Calculated properties

crystal, space group, case, functional, remark, result
an extra Sc atom in amorphous La2O3, -, Fermi level at mid-gap, HSE06 on r2SCAN geometries, not checked against measurements; a learned potential made the glass; this method may prefer other sites, thermodynamically stable charge state 3 e
oxygen vacancy near the HfSiO4/Si(001) interface, -, "2.7 Å into the amorphous HfSiO4 from interface 1, the upper (001) face of Si against HfSiO4, total charge +1, reaction: H in the O vacancy → the vacancy + H on a nearby anion", HISS + transition-state theory with a kT/h prefactor, one path at one site in one model; not checked against measurements, "common logarithm of the forward rate coefficient in s⁻¹, with zero-point correction, at 125 °C -11.8; common logarithm of the forward rate coefficient in s⁻¹, with zero-point correction, at 400 °C -1.4"
bixbyite In2O3, -, "Ir_In defect, S6-symmetric In site, charge +1, 1 unpaired electron, no free-carrier scattering, 1e20 defects/cm³", HSE06 (partly with r2SCAN force constants) + T-matrix and Boltzmann transport, the same calculation in r2SCAN missed its lab check on dopants that give free carriers; the defect's scattering is probably a little low; leaves out scattering by the defect's spin or reorientation, lattice thermal conductivity at 300 K with a boundary scattering length of 20 nm 3.65 W/m·K; lattice thermal conductivity at 300 K with a boundary scattering length of 100 nm 5.97 W/m·K; lattice thermal conductivity at 300 K with a boundary scattering length of 1000 nm 9.82 W/m·K
amorphous In-Ga-Zn oxide (In:Ga:Zn = 1:3:2), -, "O atom (bonded to 1 In, 2 Ga and 1 Zn; to 2 Ga and 1 Zn without the defect; 2.50 Å from the defect) at an O vacancy holding two H (charge 0; as two H on metals; the missing O was bonded to 2 Ga and 2 Zn; nearest metals Zn at 1.9 Å, Ga at 2.0 Å, Ga at 2.1 Å, Zn at 2.4 Å and Zn at 3.4 Å)", HSE06 on r2SCAN geometries, such values missed their lab check; a learned potential made the glass, ¹⁷O NMR quadrupolar coupling parameter C_Q -3.18 MHz
a-InGaZnO (In:Ga:Zn = 2:1:3), -, "In atom (neighbours O at 2.05, 2.11, 2.13, 2.18 and 2.23 Å; nearest metal Zn at 3.22 Å; 2.33 Å from the defect) at an O vacancy (charge +2; the missing O was bonded to 3 In and 1 Ga; nearest metals In at 2.2 Å, In at 2.3 Å, In at 2.5 Å, Ga at 2.6 Å and Ga at 3.1 Å)", LAK on r2SCAN geometries, "such values missed their lab check, which had only other elements; a learned potential made the glass", ¹¹⁵In quadrupole coupling C_Q (eQV_zz/h) 187 MHz; quadrupole asymmetry parameter η 0.34
pre-reactive complex for gas-phase ligand exchange between MoO(CH3)3Cl and Al(CH3)3 to form MoO(CH3)4 and Al(CH3)2Cl, -, singlet, PW6B95-D3(BJ)//ωB97X-D3(BJ), not checked against measurements, ΔH_298 with respect to the isolated reactants -60.3 kJ mol⁻¹
Pca2₁ Hf0.5Zr0.5O2 with Ca on 3.12% and Ta on 6.25% of the cation sites, -, "stress-free, one quasi-random Zr15Hf14Ta2CaO64 cell, single domain, axis 1 the long one and 3 along the polarization as counted from fluorite", r²SCAN, not checked against measurements, elastic stiffness constant C44 89 GPa; elastic stiffness constant C55 86 GPa; elastic stiffness constant C66 126 GPa
amorphous indium gallium oxide with an atomic In:Ga ratio of 2:1, -, "O atom (bonded to 4 In; 3.37 Å from the defect) at an O vacancy holding one H (charge +1; as H on metal; the missing O was bonded to 3 In and 1 Ga; nearest metals In at 2.2 Å, In at 2.2 Å, In at 2.2 Å, Ga at 2.3 Å and Ga at 4.0 Å)", HSE06 on r2SCAN geometries, such values missed their lab check; a learned potential made the glass, ¹⁷O NMR quadrupolar coupling parameter C_Q -1.83 MHz
anatase TiO2, I41/amd, "Y on Ti's site next to Y on Ti's site, charge -1, spin 1/2, about C1 symmetry, nucleus: O with 2 Ti at 2.05 to 2.25 Å and 1 Y at 2.37 Å, with the most spin", HSE06, -, l = 1 component of the spin population in the atom's PAW sphere 0.713 electrons
decomposition of surface-bound CH3OH to surface-bound CH2OH and H on Ir(211) with 9.1 coadsorbed CO per nm², -, 1.09 nm² cell, r2SCAN+rVV10//rev-vdW-DF2, "not checked against measurements; the layer rearranges into a higher form than its reference, and a lower one may exist", reaction energy for separately adsorbed reactants and products 0.17 eV
α-Al2O3, R-3c, "Mn on Al's site, charge +1, spin 3/2, about C3 symmetry, nucleus: Al with 6 O at 1.84 to 2.02 Å, 3.57 Å from the atom with the most spin, mean of 3 alike", PBEsol on HSE06 geometries, the isotropic part lacks core polarization, isotropic ²⁷Al HFCC 2.15 MHz; ²⁷Al anisotropic hyperfine constant b (A∥ = a + 2b) 0.61 MHz
amorphous SiO2 with 4.1 OH per nm², -, "band of the O-H stretch of hydrogen-bonded OH bonded to Si (one mode per cell) at the reacting site after the step O-H* + O-MoOCl3* → (O)2MoOCl2* + HCl (earlier: MoOCl4 binds at O-H and loses Cl as HCl), 1.5 nm² cell", rev-vdW-DF2, "not checked against measurements; one small patch, and a learned potential made the glass; the product may have lower forms", IR intensity per cell from the dynamic dipole normal to the surface 13 km/mol
a-InGaZnO (In:Ga:Zn = 4:1:1), -, "In atom (neighbours O at 2.11, 2.13, 2.15, 2.15 and 2.19 Å; H at 1.95 Å; nearest metal In at 2.98 Å; 1.95 Å from the defect) at an O vacancy holding two H (charge +2; as one H on metal and a hydroxyl; the missing O was bonded to 4 In; nearest metals In at 2.1 Å, In at 2.3 Å, In at 2.5 Å, In at 2.6 Å and Ga at 3.3 Å)", HSE06 ΔSCF on r2SCAN geometries, "not checked against measurements; a learned potential made the glass; without the cell's charged background, about 0.2 eV higher per unit of positive charge", "EB(In 3d) − ⟨EB(In 3d, defect-free film)⟩ 0.19 eV"
the aqueous cleavage of the Ga-N bond of Ga(OH)2(H2O)-NHGa(OH)2(H2O) (a cluster model of GaN) by oxalic acid, -, "3 further explicit waters, etchant at 1 mol/L, a path on which the metal first binds the new group", r2SCAN-D4/SMD//B3LYP-D4, "this method missed its lab check; includes the metal's uptake of water; the metal may hold too few waters; forms with a further bridge, which can be much lower, were left out", "Gibbs free energy of the reactant complex relative to the separated reactants at 25 °C -38.0 kJ mol⁻¹; Gibbs free energy of the first transition state (Ga-O bond formation and H transfer) relative to the separated reactants at 25 °C -27.6 kJ mol⁻¹; free energy of intermediate 1 (bond not yet cleaved, new ligand other than water bound to the metal) at 25 °C with respect to the separated reactants -42.4 kJ mol⁻¹; Gibbs free energy of TS2 (Ga–O bond formation) relative to the separated reactants at 25 °C -39.2 kJ mol⁻¹; second-intermediate free energy referenced to the free reactants (bond not yet broken, entering group other than water bonded to the metal, 25 °C) -85.4 kJ mol⁻¹; free energy of the product complex with respect to the isolated reactants at 25 °C -110.3 kJ mol⁻¹"
Ru substituting for one Ni atom at a depth of 1.4 Å in Al-terminated NiAl(100), -, -, rev-vdW-DF2, this method missed its lab check on pure metals, segregation energy relative to the equivalent site 4.3 Å below the surface (negative if this site is favored) -0.24 eV
transition state for the gas-phase protolysis reaction Sn(CH3)2(NH2)2 + NH3 → Sn(CH3)(NH2)3 + CH4, -, singlet path, ωB97X-D3(BJ), -, interatomic distance R(Sn-C) of the cleaving bond 2.60 angstrom; Mayer bond order (MBO) of the Sn–C bond being broken 0.49; interatomic distance R(H-N) of the cleaving bond 1.21 angstrom; Mayer bond order (MBO) of the H–N bond being broken 0.52; r_Sn–N (forming bond) 2.15 angstrom; Mayer bond order of the forming Sn-N bond 0.60
aqueous HF + Sn(OH)(CH3)2(OSn(OH)2(CH3)) reaction that gives SnF(OH)(CH3)2 + Sn(OH)3(CH3), -, "undissociated molecules at 1 mol/L in pure water, no explicit solvent", ωB97M-V/C-PCM//B3LYP-D4, checked against only a few measurements, free energy of reaction ΔGr (T = 25 °C) -45.0 kJ mol⁻¹
gaseous SnCl3(OPh), -, name: trichloro(phenoxo)tin, G0W0@ωB97X-D3(BJ)//ωB97X-D3(BJ), not checked against measurements, "IE of occupied level 14, numbered from the top with degenerate levels merged 17.1 eV; IE of occupied level 15, numbered from the top with degenerate levels merged 18.0 eV; IE of occupied level 16, numbered from the top with degenerate levels merged 19.9 eV; IE of occupied level 17, numbered from the top with degenerate levels merged 23.6 eV; IE of occupied level 18, numbered from the top with degenerate levels merged 25.3 eV; IE of occupied level 19, numbered from the top with degenerate levels merged 26.0 eV"
MgO, Fm-3m, "Sc on Mg's site next to a vacancy of Mg, in its lowest form at each charge", DD-r2SCAN, the supercell may bias an open shell's anisotropy; not checked against measurements, "lowest principal elastic dipole moment at charge 0 (positive sign: defect expands the lattice) 4.2 eV; intermediate principal elastic dipole component, charge 0 (sign convention: positive = expansive) 6.7 eV; maximum eigenvalue of the elastic dipole tensor Pij for q = 0 (positive = expansive) 7.5 eV"
beta-Ga2O3, C2/m, "Hf on Ga's site next to a vacancy of Ga, charge -2, on the Ga site with 4 O at 1.84 to 1.87 Å, atom: O with 3 Ga at 1.89 to 1.94 Å, 2.0 Å from the defect", PBEsol ΔSCF on r2SCAN geometries, such values missed their lab check, O 1s binding energy shift with respect to the corresponding site in the pristine bulk -1.81 eV; ΔEB(O 1s) relative to the perfect-crystal O site average -1.70 eV
"Ge(110), with one F on each top Ge atom", -, "etch step (*Ge)(*GeF)2GeF + HCl(g) → (*Ge)(*GeF)GeClF + *GeHF (HCl breaking the Ge-Ge chain bond), 1.36 nm² cell", RPBE//r2SCAN+rVV10, not checked against measurements; other bonds change too, product energy relative to the separated reactants at the best site found 1.33 eV
HfF3 bound to the Si-terminated (210) face of HfSi (unit cell with b < c < a), -, -, r2SCAN+rVV10//rev-vdW-DF2, the same calculation in rev-vdW-DF2 missed its lab check on binding energies, "harmonic-oscillator adsorption free energy at 10 Pa, 200 °C -2.19 eV; harmonic-oscillator adsorption free energy at 10 Pa, 300 °C -1.91 eV; harmonic-oscillator adsorption free energy at 10 Pa, 400 °C -1.64 eV"
GaP (F-43m) at 6.25% Te occupancy of the P site (1.5×10²¹ Te atoms per cm³), -, "periodic array of neutral dopants, at the undoped r2SCAN lattice, no spin-orbit coupling", TASK on r2SCAN geometries, not checked against measurements, "doped-to-undoped band velocity ratio at the Fermi surface, corrected for supercell band folding 1.02; fraction of spectral weight remaining in the unfolded band at the Fermi surface (FS) 93 %; proportion of the band's wavefunction weight on Te sites at E = EF 3.2 %; fraction of the band on the replaced host atom prior to doping, at the Fermi surface 2.5 %"
O out-diffusion at the Rh(111) surface, -, "the most weakly bound atom of an adsorbed layer of 14.2 O atoms/nm² (8 per cell), with the others left on the surface, from its most stable site up to 2.15 Å deep to that on the surface", RPBE + harmonic transition-state theory on rescaled rev-vdW-DF2 geometries and vibrations, not checked against measurements; the saddle leads to a state with a displaced host atom, log10 of the rate coefficient in 1/s at 200 °C 1.9; log10 of the rate coefficient in 1/s at 300 °C 4.0; log10 of the rate coefficient in 1/s at 400 °C 5.4